Computed values

Compound	Symmetry	Theory	⟨d⟩ from the Sn site to its 6 NNs [angstrom]
Sn₃WTe₂S₂Se₄	Pm	r2SCAN+rVV10	2.739